Calculated properties

DFT-PBEsol gives MgY2NiCu in Cmmm a DOS near EF (about ±0.2 eV) of 0.719 states/eV per atom.
PW91 gives the zirconium tungsten carbide ZrWC2 in P-6m2, #187 (+2.4% uniaxial strain along [1-100]) a DOS near EF (about ±0.2 eV) of 0.638 states/eV per atom and a mean magnitude of the group velocity on the Fermi surface of 3.033 10⁵ m/s.
DFT-PBEsol gives Pb2RuSnO6 in P4/mmm (remark: doubtful) a DOS near EF (about ±0.2 eV) of 0.357 states/eV per atom and a maximum atom-resolved spin moment of 0.788 μ_B.
WC predicts that SmSbTe in P4/nmm, #129 (+2.25% shear strain between [110] and [001]) has a DOS near EF (about ±0.2 eV) of 2.691 states/eV per atom, a DOS spin polarization near EF of 82.11 % and a maximum atom-resolved spin moment of 5.456 μ_B.
DFT-PBEsol predicts that RuAl3Cu2 intermetallic in P4mm, #99 (at 1.5 GPa) has a DOS near EF (about ±0.2 eV) of 0.566 states/eV per atom.
rev-vdW-DF2 gives TaSnTe4 in P-6m2 (+1.5% shear strain between [11-20] and [0001]) a DOS near EF (about ±0.2 eV) of 0.840 states/eV per atom, an E(ε) − E(0) of 0.043 meV/atom and a shear component of the stress tensor of 0.030 GPa.
PW91 gives ZrMoN2 in P-3m1 (on the lattice of TiMoN2) a DOS near EF (about ±0.2 eV) of 0.300 states/eV per atom and a mean magnitude of the group velocity on the Fermi surface of 3.875 10⁵ m/s.
DFT-PBE predicts that IrCo intermetallic in R-3m, #166 (+1.6% uniaxial strain along [11-20], other dimensions held) (remark: not the ground state) has a DOS near EF (about ±0.2 eV) of 1.441 states/eV per atom, a mean magnitude of the group velocity on the Fermi surface of 3.786 10⁵ m/s, a DOS spin polarization near EF of -15.49 %, a maximum atom-resolved spin moment of 1.570 μ_B, an E(ε) − E(0) of 4.943 meV/atom and a uniaxial stress σ (positive in tension) of 7.627 GPa.
PBE+D3(BJ) gives the tin molybdenum sulfide SnMoS4 in Cm, #8 (+0.8% uniaxial strain along [010]) a DOS near EF (about ±0.2 eV) of 0.321 states/eV per atom, an E(ε) − E(0) of 0.390 meV/atom and a uniaxial stress σ (positive in tension) of 0.973 GPa.
DFT-PBE predicts that BiRuO3 in R3c (+1.5% uniaxial strain along [0001]) has a DOS near EF (about ±0.2 eV) of 0.721 states/eV per atom, an E(ε) − E(0) of 0.524 meV/atom and a uniaxial stress σ (positive in tension) of 1.084 GPa.
rev-vdW-DF2 predicts that TaNbO2S2 in Cm, #8 (+2.4% biaxial strain in the (100) plane) has a DOS near EF (about ±0.2 eV) of 0.436 states/eV per atom.
DFT-PBE predicts that CdSnSSe in Pmm2, #25 has a DOS near EF (about ±0.2 eV) of 0.162 states/eV per atom.
DFT-PBE predicts that RuTiSn intermetallic in P63/mmc, #194 has a DOS near EF (about ±0.2 eV) of 0.677 states/eV per atom.
DFT (r2SCAN) gives the zirconium ruthenium silicide ZrRuSi in P-62m, #189 (+3% biaxial strain in the (11-20) plane) a DOS near EF (about ±0.2 eV) of 0.424 states/eV per atom, an E(ε) − E(0) of 30.16 meV/atom and an average in-plane stress (tensile positive) of 9.631 GPa.
DFT-PBEsol gives the strontium calcium tantalum oxide SrCaTa2O6 in P4/mmm, #123 (at 8 GPa) (remark: doubtful) a DOS near EF (about ±0.2 eV) of 0.223 states/eV per atom.
PBE+D3(BJ) gives MoReS2Se2 in P3m1, #156 a DOS near EF (about ±0.2 eV) of 0.476 states/eV per atom.